Simulation summary

Compound  Space group  System  Method  Result  experimental value
CaF2-type cobalt disilicide  -  (110) in-plane biaxial strain of +0.8%  GFN1-xTB (tight binding)  energy relative to the unstrained cell 1.190 meV/atom; mean in-plane stress, positive in tension 1.558 GPa  -
Nb2AsP  Cm  -1.6% uniaxial strain along [100]  PBE  volume 17 Å³/atom  -
orthorhombic GeSi₂O₆  C222  -  PET-MAD-S 1.6 (machine-learned potential)  volume 15 Å³/atom  -
rock-salt indium nitride  Fm3̄m  -  PBE  density 8.198 g/cm³; mean distance to the nearest neighbour 2.354 Å; lattice constant a 4.708 Å; mean distance from the N site to its 6 nearest neighbours 2.354 Å  InN (wurtzite, P63mc): density = 6810 kg/m³ (300 K)
wurtzite CuCl  P63mc  +0.5% biaxial strain in the (0001) plane  GFN1-xTB (tight binding)  lowest optical phonon at the zone centre (negative if imaginary) 50.48 cm⁻¹  -
LuBiSc2O6  P4/mmm  on the lattice of LuBiAl2O6  PBE  mean electron mass 0.70 m_e  -
monoclinic ordered Cd₀.₅Zn₀.₅Cl₂  C2/m  -  PBE+D3(BJ)  shortest distance from Cd to its first shell of neighbours 2.634 Å; longest distance from Cd to its first shell of neighbours 2.637 Å  -
orthorhombic ordered Zr₀.₅Ti₀.₅Si  Pmn2₁  (001) in-plane biaxial strain of +0.5%  PBEsol  density of states within about 0.2 eV of the Fermi level 0.289 states/eV per atom; energy relative to the unstrained cell 0.557 meV/atom; mean in-plane stress, positive in tension 1.618 GPa  -